Calculated properties

When a neutral Sn vacancy in Zn2SnSiN4 (space group I-4) (40-atom cell) is calculated with HSE06, the calculated width of the largest electronic gap close to EF is 1.790 eV, the calculated HOMO-LUMO gap is 1.790 eV, the net magnetic moment of the simulation cell (spin only) is 4 μB and the largest atomic spin magnetic moment is 0.577 μB.

We ran r2SCAN on a neutral vacancy on the Co sublattice (next to 4 Co, 4 Rh and 4 W) in TiWRh₃Co₃ (space group No. 115) (32-atom cell, from the pure elements) and found that its ΔEf is 2.13 eV.

We ran r2SCAN on FeOs₃In₁₂ (space group No. 38) and found that its E_form is -0.02 eV/atom.

We ran PBEsol+SOC on Ni substituting for Ag in AgInSe₂ (space group No. 166) (1 in 7) (remark: doubtful: the moment doesn't fit the electron count, so bands are partly filled on this k-mesh) and found that its net magnetic moment of the simulation cell (spin only) is 1.916 μB, its largest atomic spin magnetic moment is 1.090 μB and its largest absolute orbital contribution to an atom's magnetic moment is 0.128 μB.

When the (11-20) surface of KLuO2 (space group P63/mmc) (8.4 Å film) is calculated with optPBE-vdW, the electron affinity (EA) is 1.79 eV.

We ran rVV10 on Rh substituting for Ge in α-GeSe (1 in 16) and found that its unit cell dimension a is 10.84 angstrom, its unit cell dimension b is 3.878 angstrom, its c lattice constant is 4.658 angstrom, its ⟨dNN⟩ (dopant site, 3-fold coordination) is 2.567 angstrom and its volume change per atom is -2.480 %.

We ran HSE12 on the (110) surface of LiZrPtGa (space group F-43m) (11.1 Å film) (remark: doubtful: it includes the strain energy of another functional's geometry) and found that its E_surf is 1.91 J m-2.

When Cl substituting for Se (site 2 of 4) in KAsSe₂ (space group No. 9) (1 in 16) is calculated with PBEsol+D3(BJ), the net magnetic moment of the simulation cell (spin only) is 1 μB and the largest atomic spin magnetic moment is 0.165 μB.

When Pd2AgSe4 (space group Fd-3m) is calculated with MS2, the density of states within about 0.4 eV of the Fermi energy is 0.495 states/eV per atom.

We ran GAM on the Au₂Zn₃(101̄0) surface (space group No. 164) (11.1 Å film) and found that its workfunction is 4.26 eV.

When Cd4HgS3Te2 (space group Cm) is calculated with HSE06, the calculated width of the largest electronic gap close to EF is 0.980 eV and the calculated HOMO-LUMO gap is 0.980 eV.

We ran vdW-DF-cx on Lu2PbCl2 (space group R-3m) (remark: doubtful: it includes the strain energy of another functional's geometry) and found that its E_form is -1.42 eV/atom.